Calculated properties

FeZn6 (Fm-3m), spins ferromagnetic / LDA / density of states within about 0.4 eV of the Fermi level 0.376 states/eV per atom / largest spin moment on one atom 1.148 μB